Calculated properties

LaNi5P3 [Cmcm, no. 63], r2SCAN structure, axes a < c < b; r2SCAN+SOC; ballistic conductance per area (across the (111) plane) 0.452 ×10¹⁵ S/m²
La4MgIr [F-43m], r2SCAN structure; LAK; ballistic conductance per area (across the (001) plane) 0.174 ×10¹⁵ S/m²; ballistic conductance per area (across the (110) plane) 0.167 ×10¹⁵ S/m²; ballistic conductance per area (across the (111) plane) 0.169 ×10¹⁵ S/m²
Ba5Ga5Sn [P-6m2, no. 187], r2SCAN structure; LAK; ballistic conductance per area (across the (0001) plane) 0.155 ×10¹⁵ S/m²; ballistic conductance per area (across the (10-10) plane) 0.188 ×10¹⁵ S/m²; ballistic conductance per area (across the (11-20) plane) 0.200 ×10¹⁵ S/m²; ballistic conductance per area (across the (10-11) plane) 0.197 ×10¹⁵ S/m²
LuNiSn [Pnma], r2SCAN structure, axes b < a < c; HSE06 hybrid DFT; ballistic conductance per area (across the (001) plane) 0.347 ×10¹⁵ S/m²; ballistic conductance per area (across the (100) plane) 0.422 ×10¹⁵ S/m²; ballistic conductance per area (across the (010) plane) 0.531 ×10¹⁵ S/m²; ballistic conductance per area (across the (110) plane) 0.496 ×10¹⁵ S/m²; ballistic conductance per area (across the (101) plane) 0.398 ×10¹⁵ S/m²; ballistic conductance per area (across the (011) plane) 0.499 ×10¹⁵ S/m²
Mg5Hg3 [P63/mcm, no. 193], r2SCAN structure; r2SCAN meta-GGA; ballistic conductance per area (across the (0001) plane) 0.467 ×10¹⁵ S/m²; ballistic conductance per area (across the (10-10) plane) 0.413 ×10¹⁵ S/m²; ballistic conductance per area (across the (11-20) plane) 0.413 ×10¹⁵ S/m²; ballistic conductance per area (across the (10-11) plane) 0.459 ×10¹⁵ S/m²
Al6Re [Cmcm, no. 63], r2SCAN structure, axes b < a < c; LAK; ballistic conductance per area (across the (111) plane) 0.256 ×10¹⁵ S/m²
W5Si3 [I4/mcm, no. 140]; LAK (remark: not checked against measurements); ballistic conductance per area (across the (001) plane) 0.424 ×10¹⁵ S/m²; ballistic conductance per area (across the (100) plane) 0.490 ×10¹⁵ S/m²; ballistic conductance per area (across the (110) plane) 0.467 ×10¹⁵ S/m²; ballistic conductance per area (across the (101) plane) 0.453 ×10¹⁵ S/m²; ballistic conductance per area (across the (111) plane) 0.462 ×10¹⁵ S/m²; ballistic conductance per area (mean over all planes) 0.474 ×10¹⁵ S/m²
half-Heusler MgNiSb [F-43m, no. 216]; r2SCAN meta-GGA (remark: not checked against measurements); ballistic conductance per area (across the (001) plane) 0.709 ×10¹⁵ S/m²; ballistic conductance per area (across the (110) plane) 0.697 ×10¹⁵ S/m²; ballistic conductance per area (across the (111) plane) 0.738 ×10¹⁵ S/m²; ballistic conductance per area (mean over all planes) 0.716 ×10¹⁵ S/m²
Nb5Si3 [I4/mcm, no. 140], r2SCAN structure; LAK; ballistic conductance per area (across the (001) plane) 0.431 ×10¹⁵ S/m²; ballistic conductance per area (across the (100) plane) 0.412 ×10¹⁵ S/m²; ballistic conductance per area (across the (110) plane) 0.419 ×10¹⁵ S/m²; ballistic conductance per area (across the (101) plane) 0.420 ×10¹⁵ S/m²; ballistic conductance per area (across the (111) plane) 0.420 ×10¹⁵ S/m²
B2 TiBe, r2SCAN structure; r2SCAN meta-GGA; ballistic conductance per area (across the (001) plane) 0.248 ×10¹⁵ S/m²; ballistic conductance per area (across the (110) plane) 0.250 ×10¹⁵ S/m²; ballistic conductance per area (across the (111) plane) 0.251 ×10¹⁵ S/m²
BaAl2Si2 [Pnma, no. 62], r2SCAN structure, axes b < a < c; r2SCAN meta-GGA (remark: its Fermi surface is small, so slight doping could change this greatly); ballistic conductance per area (across the (001) plane) 0.0231 ×10¹⁵ S/m²; ballistic conductance per area (across the (100) plane) 0.0350 ×10¹⁵ S/m²; ballistic conductance per area (across the (010) plane) 0.0562 ×10¹⁵ S/m²; ballistic conductance per area (across the (110) plane) 0.0536 ×10¹⁵ S/m²; ballistic conductance per area (across the (101) plane) 0.0311 ×10¹⁵ S/m²; ballistic conductance per area (across the (011) plane) 0.0532 ×10¹⁵ S/m²
NaAuGe [Imm2, no. 44], r2SCAN structure, axes a < b < c; HSE06 hybrid DFT; ballistic conductance per area (across the (001) plane) 0.386 ×10¹⁵ S/m²; ballistic conductance per area (across the (100) plane) 0.498 ×10¹⁵ S/m²; ballistic conductance per area (across the (010) plane) 0.279 ×10¹⁵ S/m²; ballistic conductance per area (across the (110) plane) 0.442 ×10¹⁵ S/m²; ballistic conductance per area (across the (101) plane) 0.477 ×10¹⁵ S/m²; ballistic conductance per area (across the (011) plane) 0.340 ×10¹⁵ S/m²
NbIrSi [Pnma], r2SCAN structure, axes b < a < c; DFT (PBEsol); ballistic conductance per area (across the (001) plane) 0.143 ×10¹⁵ S/m²; ballistic conductance per area (across the (100) plane) 0.163 ×10¹⁵ S/m²; ballistic conductance per area (across the (010) plane) 0.193 ×10¹⁵ S/m²; ballistic conductance per area (across the (110) plane) 0.185 ×10¹⁵ S/m²; ballistic conductance per area (across the (101) plane) 0.154 ×10¹⁵ S/m²; ballistic conductance per area (across the (011) plane) 0.190 ×10¹⁵ S/m²
NbCoSi [Pnma, no. 62], r2SCAN structure, axes b < a < c; r2SCAN meta-GGA; ballistic conductance per area (across the (001) plane) 0.160 ×10¹⁵ S/m²; ballistic conductance per area (across the (100) plane) 0.136 ×10¹⁵ S/m²; ballistic conductance per area (across the (010) plane) 0.193 ×10¹⁵ S/m²; ballistic conductance per area (across the (110) plane) 0.176 ×10¹⁵ S/m²; ballistic conductance per area (across the (101) plane) 0.149 ×10¹⁵ S/m²; ballistic conductance per area (across the (011) plane) 0.188 ×10¹⁵ S/m²
TaNiP [Pnma, no. 62], r2SCAN structure, axes b < a < c; LAK; ballistic conductance per area (across the (111) plane) 0.178 ×10¹⁵ S/m²
TaRhSi [Pnma, no. 62], r2SCAN structure, axes b < a < c; LAK; ballistic conductance per area (across the (001) plane) 0.131 ×10¹⁵ S/m²; ballistic conductance per area (across the (100) plane) 0.128 ×10¹⁵ S/m²; ballistic conductance per area (across the (010) plane) 0.159 ×10¹⁵ S/m²; ballistic conductance per area (across the (110) plane) 0.149 ×10¹⁵ S/m²; ballistic conductance per area (across the (101) plane) 0.126 ×10¹⁵ S/m²; ballistic conductance per area (across the (011) plane) 0.154 ×10¹⁵ S/m²
Ti3B4 [Immm, no. 71]; LAK (remark: not checked against measurements); ballistic conductance per area (across the (001) plane) 0.394 ×10¹⁵ S/m²; ballistic conductance per area (across the (100) plane) 0.716 ×10¹⁵ S/m²; ballistic conductance per area (across the (010) plane) 0.414 ×10¹⁵ S/m²; ballistic conductance per area (across the (110) plane) 0.610 ×10¹⁵ S/m²; ballistic conductance per area (across the (101) plane) 0.705 ×10¹⁵ S/m²; ballistic conductance per area (across the (011) plane) 0.417 ×10¹⁵ S/m²
YTe2 [P4/nmm, no. 129], r2SCAN structure; LAK (remark: without dispersion, so weakly bound layers or chains may lie too far apart); ballistic conductance per area (across the (001) plane) 0.0102 ×10¹⁵ S/m²; ballistic conductance per area (across the (100) plane) 0.376 ×10¹⁵ S/m²; ballistic conductance per area (across the (110) plane) 0.309 ×10¹⁵ S/m²; ballistic conductance per area (across the (101) plane) 0.336 ×10¹⁵ S/m²; ballistic conductance per area (across the (111) plane) 0.292 ×10¹⁵ S/m²
ZrAs [Fm-3m], r2SCAN structure; r2SCAN meta-GGA (remark: the lattice has imaginary phonons at 295 K in one or more functionals); ballistic conductance per area (across the (001) plane) 0.639 ×10¹⁵ S/m²; ballistic conductance per area (across the (110) plane) 0.732 ×10¹⁵ S/m²; ballistic conductance per area (across the (111) plane) 0.777 ×10¹⁵ S/m²
La2Zn5Pb [Cmcm], r2SCAN structure, axes a < c < b; DFT (PBEsol); ballistic conductance per area (across the (001) plane) 0.272 ×10¹⁵ S/m²; ballistic conductance per area (across the (100) plane) 0.348 ×10¹⁵ S/m²; ballistic conductance per area (across the (010) plane) 0.221 ×10¹⁵ S/m²; ballistic conductance per area (across the (110) plane) 0.343 ×10¹⁵ S/m²; ballistic conductance per area (across the (101) plane) 0.336 ×10¹⁵ S/m²; ballistic conductance per area (across the (011) plane) 0.264 ×10¹⁵ S/m²
ScCu2 [I4/mmm, no. 139]; LAK (remark: not checked against measurements); ballistic conductance per area (across the (001) plane) 0.451 ×10¹⁵ S/m²; ballistic conductance per area (across the (100) plane) 0.518 ×10¹⁵ S/m²; ballistic conductance per area (across the (110) plane) 0.562 ×10¹⁵ S/m²; ballistic conductance per area (across the (101) plane) 0.524 ×10¹⁵ S/m²; ballistic conductance per area (across the (111) plane) 0.555 ×10¹⁵ S/m²; ballistic conductance per area (mean over all planes) 0.523 ×10¹⁵ S/m²
La2Zn3Ge6 [Cmcm, no. 63], r2SCAN structure, axes c < a < b; r2SCAN+SOC; ballistic conductance per area (across the (111) plane) 0.210 ×10¹⁵ S/m²
BaAu [Pnma, no. 62], r2SCAN structure, axes b < c < a; HSE06 hybrid DFT; ballistic conductance per area (across the (111) plane) 0.294 ×10¹⁵ S/m²
MgIn [P4/mmm, no. 123], r2SCAN structure; DFT (PBEsol); ballistic conductance per area (across the (001) plane) 0.873 ×10¹⁵ S/m²; ballistic conductance per area (across the (100) plane) 0.946 ×10¹⁵ S/m²; ballistic conductance per area (across the (110) plane) 1.03 ×10¹⁵ S/m²; ballistic conductance per area (across the (101) plane) 0.930 ×10¹⁵ S/m²; ballistic conductance per area (across the (111) plane) 1.01 ×10¹⁵ S/m²